Computed values

ordered W0.5Mo0.5S2 [Pc] by rev-vdW-DF2 => volume 17.9 Å³ per atom
Pb4Sn2S3Se3 [P1], Ga substituting for Pb (site 4 of 4), 1 in 8 by DFT-HSE06 => calculated gap between filled and empty levels 0.000 eV